First-principles data

Q: What does DFT-PBE give for Co₂Fe₃Mn [P-3m1, trigonal] (lattice parameters set to Fe₃Co₂Pt values)?
A: The magnetic moment is 2.36 μB/atom.

Q: What does PBE+U give for CoP₂O₆ (cobalt(II) metaphosphate) [P4₂/mnm, tetragonal]?
A: The magnetic moment is 0.33 μB/atom.

Q: What does DFT-PBEsol give for AsCaMn₂P [P3m1, trigonal]?
A: The magnetic moment is 0.01 μB/atom.

Q: What does DFT-r2SCAN give for K₃Mn₂O₆Sb [C2/m, monoclinic]?
A: The magnetic moment is 0.00 μB/atom.

Task: estimate the TPSS result for VSeTe [P-3m1] (on the lattice of MoSeTe).
Answer: magnetic moment 0.30 μB/atom

Q: What does DFT-PBE give for AgRu [Cmmm, orthorhombic] (at a pressure of 6 GPa) (remark: doubtful)?
A: The magnetic moment is 0.24 μB/atom.

Task: estimate the LAK result for Ruddlesden-Popper MnO₄Sr₂.
Answer: magnetic moment 0.00 μB/atom

Q: What does PBE+U give for Ba2V2O7 [Cmcm]?
A: The magnetic moment is 0.00 μB/atom.